Simulation summary

[HSE] YNiB2 in Amm2, +0.75% uniaxial strain along [100]: volume = 13.6 Å³ per atom